First-principles data

orthorhombic IrSbS (Pca2_1) | the RPA on a reaction (on r²SCAN's orbitals) | energy given off on taking up O2 by the RPA: 3.52 eV per molecule
orthorhombic CdAsP (I2_12_12_1) | the RPA on a reaction (on r²SCAN's orbitals) | energy given off on taking up O2 by the RPA: 6.45 eV per molecule
tetragonal NbP (I4_1md) | the RPA on a reaction (on r²SCAN's orbitals, with some energies from r²SCAN) (remark: with the correction of another form of a product) | energy given off on taking up O2 by the RPA: 6.30 eV per molecule
orthorhombic Y2SiSe (Cmcm), reaction: uptake_O2 | the RPA on a reaction (on r²SCAN's orbitals) | energy given off on taking up O2 by the RPA: 11.94 eV per molecule
tetragonal ZnIn2SnP4 (I-42m) | the RPA on a reaction (on r²SCAN's orbitals) | energy given off on taking up O2 by the RPA: 6.43 eV per molecule